DFT results

PBEsol (partly with r2SCAN force constants) + T-matrix and Boltzmann transport run on 3C-SiC, B-on-C substitution, -1 charge state, excluding phonon scattering by free carriers (remark: the same calculation in r2SCAN missed its lab check on dopants that give free carriers; the defect's scattering is probably a little low; the change in the bonds probably reaches beyond the atoms calculated) finished: lattice thermal conductivity at 300 K (1e17 defects/cm³) = 483 W/(m K), lattice thermal conductivity at 300 K (1e18 defects/cm³) = 482 W/(m K), lattice thermal conductivity at 300 K (1e19 defects/cm³) = 476 W/(m K), lattice thermal conductivity at 300 K (1e20 defects/cm³) = 426 W/(m K), lattice thermal conductivity at 300 K (1e21 defects/cm³) = 276 W/(m K)